First-principles data

Formula	Space group	Case	Theory	Result
V<sub>5</sub>Mo<sub>4</sub>	I4/mmm, tetragonal	-	PBEsol	softest optical mode frequency at q = 0 (negative if unstable) 136.5 1/cm
Fe<sub>7</sub>Co<sub>2</sub>	P-3m1, trigonal	-	HSE03	magnetization M 2.54 μB per atom
W<sub>4</sub>Mo<sub>3</sub>	R3m, rhombohedral	(11-20) facet, 4.4 Å thick film	HSE06	calculated band gap 0.00 eV
ZrTa<sub>2</sub>C	Cmmm, orthorhombic	(100) facet, 4.8 Å thick film	MGGAC	work function Φ 4.49 eV